* In2BSbAs2 [No. 8], neutral boron antisite on the antimony site, 30-site supercell: DFT-PBEsol mean outward shift of the defect site's first shell of neighbours -0.523 Å, largest shift of a host atom 0.806 Å
* (10-10)-oriented B4 ZnO surface, 11.2 Å thin film: HSE06@PBE computed smallest direct gap 2.554 eV [measured: bulk ZnO (P63mc): band gap 3.2 eV (bulk)]
* SnSiGe2 [No. 156], substitutional gallium impurity at the tin site, 1/9 substitution: DFT (LDA) (remark: doubtful: it includes the strain energy of another functional's geometry) substitution energy -0.13 eV
* Zn4MgO5 [No. 160], substitutional manganese impurity at the zinc site (site 4 of 4), 1/12 substitution: HSE03 net spin moment of the cell 5 μB, largest spin moment on one atom 4.480 μB
* Co [Fd-3m], (111) surface, 5.6 Å film: MEAM (force field) surface energy 1.85 J/m² [measured: Co (phase not stated): mean surface energy 2.282 J/m² (high temperature, printed temperature unit doubtful)]
* Pt3NaB [No. 191], substitutional gallium impurity at the platinum site, 1/18 substitution: DFT-PBEsol substitution energy 0.16 eV
* (100)-oriented NbCuCs2Se4 surface [No. 70], 4.3 Å thin film: DFT-PBEsol mean distance to the nearest neighbour 2.651 Å, distance between the film's outermost nuclei 3.949 Å, shortest distance between two atoms 2.285 Å
* (100)-oriented Si3Ge2Sn surface [No. 44], hydrogen-terminated film, 8.1 Å thick: DFT-PBE ionization potential 4.50 eV
* (100)-oriented MoTi surface [No. 65], 11.1 Å thin film: DFT (LDA) surface energy 3.03 J/m²
* CrAsS4, sheet: LAK (remark: not the ground state) net moment 0.50 μB per atom
* (001)-oriented Zr2HfCN2 surface [No. 71], 9.8 Å thin film: vdW-DF-cx work function 2.14 eV
* AgMg2, (001) thin film, ca. 10 Å thick, outermost magnesium exchanged for zinc: optB88-vdW (remark: doubtful) density of states within about 0.2 eV of the Fermi level 0.315 states/eV per atom
* TaNbB2 [Amm2], (010) surface, 8.2 Å film: SevenNet-l3i5 (machine-learned potential) surface energy 3.60 J/m²
* SnPbSe3 [No. 156]: rev-vdW-DF2 density of states within about 0.2 eV of the Fermi level 0.250 states/eV per atom
* (100)-oriented MnRbTe2 surface [No. 119], 8.6 Å thin film: AM05 work function 3.73 eV
* (11-20)-oriented A7 Sb surface, 15.1 Å thin film: DFT-PBEsol mean distance to the nearest neighbour 2.861 Å, distance between the film's outermost nuclei 12.66 Å, shortest distance between two atoms 2.804 Å